compound	space group	theory	average distance d_avg from N to the 4 nearest atoms [Å]
Ga3PN2	P-1	PBEsol	1.919
ordered In₀.₂₅Ga₀.₂₅Al₀.₅N	#6	PBE	1.997
In₅GaN₆	#8	PBE	2.153